DFT results

Task: estimate the SOGGA result for Co4NiSi5 (space group P4/m).
Answer: net magnetic moment 0.1 μB/atom

Task: estimate the PET-OMat-S (machine-learned potential) result for AgCuAuI2Br2 (space group Aem2).
Answer: bulk modulus 14 GPa

Task: estimate the PBEsol result for Al2TaPO8 (space group Cmmm) (at p = 6 GPa) (remark: doubtful).
Answer: mean electron effective mass 0.90 m_e

Task: estimate the N12 result for Ta4ZrC4 (space group I4/m).
Answer: formation energy -0.8 eV/atom